Computed values

DD-r²SCAN run on diamond cubic Si in Fd3̄m, Pt on a lattice site adjacent to interstitial Li, lowest formation energy configuration for each q (remark: the spin is unsure) finished: Ω_rel for q = -1 with EF at the valence-band maximum = 4.8 Å³, relaxation volume of the defect with charge -1, electron chemical potential at the CBM = 7.5 Å³, minimum dE_f/dε over defect orientations for biaxial tensile strain in the (001) plane, q = -1, EF at the VBM = -73 meV/%, (dE_f/dε_∥)_max over orientations, (001) biaxial strain, tension positive, q = -1, EF = E_VBM = -20 meV/%, strain derivative of the defect formation energy for uniaxial stress along [110] (tensile strain positive), charge state -1, EF at the VBM, minimum over defect orientations = -76 meV/%, maximum strain derivative of the defect formation energy over orientations, uniaxial tension along [110], charge state -1, Fermi level at the VBM = 8 meV/%
HSE06 on r²SCAN geometries run on AlN in P6₃mc, In_Al at the perfect basal screw dislocation, Burgers vector 1/3⟨11-20⟩, line along ⟨11-20⟩, core structure: shuffle set, in the middle of a six-membered ring, one defect per 12.4 Å of line (remark: the same calculation in r2SCAN missed its lab check in Si) finished: Eb to the dislocation (q = 0, Eb > 0 attractive) = 1.03 eV
DFT-HSE06 run on monoclinic HfO₂, substitutional Sr on the Hf site adjacent to substitutional Ti on the Hf site, lowest formation energy configuration for each q (remark: the pair may not be bound; the supercell may bias an open shell's anisotropy; not checked against measurements) finished: dΔE_f/dε for (001) in-plane biaxial strain (positive in tension), q = -3, εF = 0 at the VBM = -306 meV/%, strain coefficient of the formation energy for uniaxial stress along [100], tension positive, charge state q = -3, EF = VBM = -200 meV/%
rev-vdW-DF2 run on IrCl(CO)3 adsorbed on Ir(111) precovered with 11.6 Al per nm², 1.03 nm² cell (remark: the surface itself rearranges; an adsorbed state may be short-lived; it may split as it lands; the search may have missed a lower arrangement of the layer) finished: q_ads (Bader) = -1.28 e, change in surface work function after adsorption = 0.22 eV, largest harmonic frequency of the adsorbed species = 2012 1/cm
DFT (LDA) run on tetragonal (P42/nmc) HfO2 with Ho on 12.5% of the cation sites and compensating vacancies on 3.12% of the O sites, stress-free, one quasi-random Hf28Ho4O62 cell (remark: not checked against measurements; the tetragonal cell is distorted, and is tetragonal only on average; the cell is held, and may deform if free) finished: mean electronic dielectric constant = 5.07
PBEsol on HSE06 geometries run on zinc-blende GaAs in F-43m, Be on Ga's site next to O on As's site, charge -1, spin 1/2, about Cs symmetry, nucleus: As with 4 Ga at 2.44 to 2.46 Å, 2.46 Å from the atom with the most spin, mean of 2 alike (remark: this charge is never the stable one) finished: ⁷⁵As nuclear quadrupole coupling constant = 25.0 MHz, Voronoi spin population of the atom = 0.044 electrons
LDA on PBEsol geometries run on Mo in Im3̄m, sulfur atoms randomly occupying molybdenum lattice sites, N_defects/N_sites = 6.0/100 finished: DOS at EF = 0.65 states/(eV atom)
HSE06 on r²SCAN+rVV10 geometries run on zincblende Zn₀.₆₇Mg₀.₃₃O with 4.17% Be cation substitution, σ = 0, single SQS configuration, Zn₃₀Mg₁₆Be₂O₄₈ (remark: not checked against measurements) finished: ΔEv relative to wurtzite (anion alignment) = 0.00 eV, shift of the conduction band minimum from its wurtzite-phase value, referenced to the anions = -0.11 eV
HSE06-D3(BJ)//r²SCAN+rVV10 run on otherwise clean GaN(101̄0) under −1.5% in-plane strain, reaction NH3(g) + CH3* → NH2* + CH4(g) (exchange with a surface group; the molecule's H atom bonds to the surface group's C atom, and the rest of the molecule stays on the surface) at a surface Ga atom, H bonded to a neighbouring N, A = 1.28 nm² per cell (remark: not checked against measurements; a higher saddle may lie on the way; the barrier may be largely the molecule's release from another site; the saddle covers only a later part of the step) finished: activation energy with respect to the adsorbed reactant = 1.56 eV, ΔETS with reactants at infinite separation as reference = -0.15 eV
r²SCAN ΔSCF run on zinc-blende InP in F-43m, P on In's site next to interstitial H, charge +1, atom: P with 3 P at 2.26 Å, part of the defect (remark: such values missed their lab check, which had only other elements; one k-point can split like atoms by about 0.3 eV) finished: P 2p core-electron binding energy shift (ΔCEBE) relative to the pristine lattice = 2.13 eV, initial-state P 2p binding-energy shift with respect to the pristine crystal = 1.86 eV, final-state relaxation contribution to the P 2p BE shift from the perfect-lattice value = 0.27 eV
DFT-HSE06 run on monoclinic ZrO2 in P21/c, vanadium (V, which isn't a vacancy) on Zr's site, charge +2, spin 1/2, about C1 symmetry, nucleus: O with 3 Zr at 2.15 to 2.22 Å and 1 O at 2.42 Å, with the most spin (remark: a lower, rearranged state exists) finished: isotropic ¹⁷O HFCC = -49.9 MHz, ¹⁷O anisotropic HFCC A_aniso (A∥ = A_iso + 2A_aniso) = -119 MHz, ¹⁷O nuclear quadrupole coupling e²Qq/h = -12.7 MHz, asymmetry parameter η = 0.03, Voronoi spin population of the atom = 0.773 electrons, local s-channel spin population (PAW-sphere projection) = 0.012 electrons
DFT-r2SCAN run on amorphous In-Ga-Zn oxide (In:Ga:Zn = 1:1:2), O atom (bonded to 1 In, 1 Ga and 1 Zn; 3.41 Å from the defect) at an O vacancy holding two H (charge +2; as one H on metal and a hydroxyl; the missing O was bonded to 1 Ga and 2 Zn; nearest metals Ga at 1.9 Å, Zn at 2.0 Å, Zn at 2.5 Å, Ga at 3.3 Å and Zn at 3.4 Å) (remark: not checked against measurements; a learned potential made the glass; without the cell's charged background, about 0.2 eV higher per unit of positive charge; with the core hole its sign may differ) finished: O 1s BE shift (initial state only) vs. mean O BE of the defect-free film = 0.39 eV, initial-state O 1s core-level binding energy shift relative to the same atom in the defect-free structure = 0.17 eV
RPBE//rev-vdW-DF2 run on the reaction SiClF2* → SiF2* + Cl* on Si/Ti-terminated Ti5Si3(0001) (remark: not checked against measurements; the program warned about an electronic state) finished: reaction energy relative to isolated adsorbed species, without coadsorbate interactions = -0.95 eV
DFT-HSE06 run on alpha-Al₂O₃ in R3̄c, substitutional Zr on the Al site adjacent to interstitial H, charge -2, spin 1, about C3 symmetry, nucleus: Al with 1 H at 1.61 Å and 6 O at 1.88 to 2.15 Å, 3.4 Å from the atom with the most spin (remark: the isotropic part lacks core polarization) finished: isotropic ²⁷Al HFCC = -5.55 MHz, ²⁷Al dipolar hyperfine coupling b (A∥ = a_iso + 2b) = -0.07 MHz
LAK on r²SCAN geometries run on Ga-Zn-O in the amorphous phase (Ga:Zn at. ratio 1:1), O atom (bonded to 1 Ga and 2 Zn at 1.81 to 2.02 Å), quenched structure 3, no defects (remark: such values missed their lab check; a learned potential made the glass) finished: nuclear quadrupole coupling constant C_Q of ¹⁷O = 3.10 MHz
RPBE on r²SCAN geometries run on InGaAs2, recoiling Ga atom, CuAu-ordered zinc blende structure, bonded to 4 As, 144-atom cell at 0 K, kicked about 3° off [-1-1-1], 68° from pointing at a bonded neighbour, on a line that passes 2.2 Å from the In atom 3.5 Å ahead, one trajectory after a recoil of 7.57 eV (remark: not checked against measurements) finished: max. PE over trajectory frames (perfect lattice taken as zero) = 5.47 eV